DFT results

Al$_{2}$Ga$_{3}$N$_{4}$Sb (R3m) was studied in HSE06 hybrid DFT, where its formation energy per atom equals -0.7 eV atom⁻¹.
Within MS-B86bl, Ge$_{2}$Si$_{7}$Sn (R3m) (remark: doubtful: it includes the strain energy of another functional's geometry) is found to have a formation energy per atom of 0.1 eV atom⁻¹.
Within r²SCAN+D3(BJ), BiSbTe3 (Pmn21) is found to have a formation energy per atom of -0.2 eV atom⁻¹.
Within RPA@r²SCAN, AsSbZn (P3m1) is found to have a formation energy per atom of 0.1 eV atom⁻¹.
Cs$_{3}$KTe$_{2}$ (P$\bar{4}$m2) was studied in vdW-DF, where its formation energy per atom equals -1.2 eV atom⁻¹.
Within HSE06 hybrid DFT, AsBaO$_{3}$ (Fm$\bar{3}$m) is found to have a formation energy per atom of -1.8 eV atom⁻¹.
Ga$_{2}$Se$_{2}$SiSn (R3m) was studied in rVV10, where its formation energy per atom equals -0.3 eV atom⁻¹.
Within rev-vdW-DF2, Hf$_{2}$SnTa (Cmcm) is found to have a formation energy per atom of -0.2 eV atom⁻¹.